## α-Al2O3, O-site C next to O-site F, most stable geometry for each charge state
DD-r2SCAN results
remark: the spin is unsure; not checked against measurements
defect relaxation volume in charge state +1 at EF = E_VBM: 6.8 Å³
relaxation volume for q = +1, EF at the CBM: 14.8 Å³